When a Mn-on-Al substitution (Mn_Al) in wurtzite aluminum nitride [P6_3mc] (charge -1, spin 5/2, about C3v symmetry, nucleus: N with 4 Al at 1.89 to 1.90 Å, 3.09 Å from the atom with the most spin) is calculated with HSE06, the principal component of A(¹⁴N) with the smallest absolute value is 0.61 MHz, the ¹⁴N HFC principal value A_ii (second largest in magnitude) is 0.61 MHz, the principal ¹⁴N hyperfine coupling constant of largest magnitude is 1.48 MHz and the core-polarization contribution to the ¹⁴N isotropic hyperfine coupling constant is -0.10 MHz. When C on B's site next to a vacancy of B in BN [F-43m] (charge -1, spin 1/2, about Cs symmetry, nucleus: N with 3 B at 1.51 to 1.52 Å, with the most spin) is calculated with HSE06, the principal component of A(¹⁴N) with the smallest absolute value is 19.9 MHz, the ¹⁴N HFC principal value A_ii (second largest in magnitude) is 20.0 MHz, the principal ¹⁴N hyperfine coupling constant of largest magnitude is 126 MHz and the core-polarization contribution to the ¹⁴N isotropic hyperfine coupling constant is -34.9 MHz. When an Au-on-Ga substitution (Au_Ga) in alpha-gallium nitride (charge +1, spin 3/2, about C3v symmetry, nucleus: N with 3 Ga at 1.95 to 1.96 Å and 1 Au at 2.12 Å, 2.12 Å from the atom with the most spin, mean of 4 alike) is calculated with HSE06, the principal component of A(¹⁴N) with the smallest absolute value is 2.23 MHz, the ¹⁴N HFC principal value A_ii (second largest in magnitude) is 2.55 MHz, the principal ¹⁴N hyperfine coupling constant of largest magnitude is 20.6 MHz and the core-polarization contribution to the ¹⁴N isotropic hyperfine coupling constant is -7.92 MHz.